Relaxed structures from a DFT study of SiHCl3 adsorbed on a free monolayer of WS2

They can include metastable forms and reference structures, such as a clean host or a free molecule. Learned potentials proposed many of the starting structures, and made any amorphous part.

A slab (Cl3HS32SiW16), relaxed in r2SCAN+rVV10 with the first atom held:
53
Lattice="12.6823 0 0 -6.3411 10.9832 0 0 0 24" pbc="T T F"
S 1.585 0.915 5
S 4.756 0.915 5.001
S 7.927 0.915 5.001
S 11.096 0.915 5.001
S -0.001 3.661 5.001
S 3.17 3.661 5.001
S 6.342 3.661 5.001
S 9.511 3.661 5.004
S -1.586 6.406 5.002
S 1.585 6.407 5.002
S 4.755 6.407 5.002
S 7.926 6.406 5.002
S -3.171 9.152 5.001
S 0 9.152 5.001
S 3.17 9.152 5.002
S 6.341 9.152 5.001
W 0 1.83 6.562
W 3.17 1.83 6.563
W 6.341 1.83 6.563
W 9.511 1.829 6.566
W -1.585 4.576 6.566
W 1.585 4.576 6.563
W 4.755 4.576 6.563
W 7.926 4.576 6.566
W -3.171 7.322 6.563
W 0 7.322 6.563
W 3.17 7.322 6.564
W 6.341 7.322 6.563
W -4.756 10.068 6.563
W -1.585 10.068 6.563
W 1.585 10.068 6.563
W 4.756 10.068 6.563
S 1.585 0.915 8.125
S 4.756 0.915 8.125
S 7.924 0.914 8.126
S 11.099 0.914 8.126
S 0.001 3.66 8.126
S 3.17 3.661 8.125
S 6.339 3.66 8.126
S 9.511 3.661 8.127
S -1.586 6.408 8.126
S 1.584 6.406 8.127
S 4.756 6.406 8.126
S 7.926 6.408 8.126
S -3.171 9.152 8.125
S 0 9.152 8.126
S 3.17 9.153 8.127
S 6.341 9.152 8.125
Cl 9.514 1.73 11.44
Cl -1.507 4.603 11.433
Cl 7.855 4.606 11.432
Si 9.515 3.648 12.106
H 9.514 3.652 13.572

A slab (Cl3HS32SiW16), relaxed in r2SCAN+rVV10 with the first atom held:
53
Lattice="12.6823 0 0 -6.3411 10.9832 0 0 0 24" pbc="T T F"
S 1.585 0.915 5
S 4.755 0.915 5.002
S 7.926 0.916 5.001
S 11.096 0.916 5.001
S -0.001 3.662 5
S 3.17 3.661 5
S 6.341 3.661 5
S 9.511 3.661 5.001
S -1.586 6.408 5.003
S 1.584 6.408 5
S 4.756 6.408 5
S 7.926 6.408 5.003
S -3.171 9.153 5.004
S -0.001 9.153 5.003
S 3.17 9.153 5
S 6.341 9.153 5.002
W 0 1.831 6.562
W 3.17 1.831 6.563
W 6.341 1.831 6.563
W 9.511 1.831 6.564
W -1.586 4.577 6.564
W 1.585 4.577 6.561
W 4.755 4.577 6.561
W 7.926 4.577 6.564
W -3.171 7.322 6.566
W -0.001 7.322 6.565
W 3.17 7.322 6.562
W 6.341 7.322 6.564
W -4.757 10.069 6.565
W -1.586 10.068 6.566
W 1.585 10.068 6.564
W 4.755 10.068 6.563
S 1.584 0.917 8.127
S 4.756 0.917 8.127
S 7.925 0.915 8.125
S 11.098 0.915 8.124
S 0.001 3.662 8.124
S 3.17 3.662 8.125
S 6.338 3.662 8.125
S 9.511 3.663 8.125
S -1.585 6.406 8.128
S 1.586 6.406 8.125
S 4.755 6.407 8.125
S 7.925 6.406 8.128
S -3.171 9.153 8.128
S 0.001 9.153 8.128
S 3.17 9.151 8.125
S 6.34 9.153 8.127
Cl -1.529 2.788 11.441
Cl 7.833 2.769 11.436
Cl 3.169 10.886 11.441
Si 9.498 1.821 12.111
H 9.495 1.822 13.578
